Crystal & Symmetry & Case & Functional & Remark & net magnetic moment μ [μB per atom] & lab value \\
\hline
V2TiReS8 & Pmm2 & Pmm2 order with 0% unlike pairs & DFT (r2SCAN) & - & 0.17 & - \\
CuEuSF & P4/nmm, No. 129 & - & PBEsol+SOC & - & 1.74 & - \\
AlCoFe & P6_3/mmc, No. 194 & - & DFT (PBEsol) & - & 1.02 & - \\
InAl2GaCo3 & C2/m, No. 12 & -4.5% biaxial strain parallel to (001), zero out-of-plane strain & DFT (PBEsol) & - & 0.10 & - \\
FeCrV2 & Fm-3m, No. 225 & at the lattice parameters of V2MoFe & DFT (r2SCAN) & doubtful & 0.14 & - \\
GaCoLuO4 & Cm, No. 8 & - & optPBE-vdW & - & 0.00 & - \\
CoCr3 & Pm-3n, No. 223 & at the lattice parameters of Cr3Pd & DFT (r2SCAN) & - & 0.71 & - \\
PtNi & Pmma, No. 51 & at a pressure of 9 GPa & PBEsol+SOC & - & 0.40 & PtNi (disordered, Fm-3m) at ambient pressure: saturation moment per atom = 0.25 μB (disordered, vibrating sample magnetometer) \\
NiIn2Co5 & R3m, No. 160 & (10-10) biaxial strain, ε = -1% & hybrid DFT (HSE06) & - & 1.33 & - \\
PtCo5MoTa & P4/mmm, No. 123 & at the lattice parameters of TaMoCo5Ni & r²SCAN+rVV10 & - & 0.24 & - \\
hematite (diiron trioxide) & - & at a pressure of 5 GPa & hybrid DFT (HSE06) & doubtful: the result may owe much to the strain of another method's geometry & 0.40 & Fe2O3 (α (hematite), R-3c) at ambient pressure: saturation moment per atom = 0.002 μB (in a saturating field, along perpendicular to [111], weak ferromagnetic moment of canted antiferromagnet) \\
Ni3Fe2Ge & P-3m1, No. 164 & at a pressure of 4.5 GPa & DFT (r2SCAN) & - & 1.11 & - \\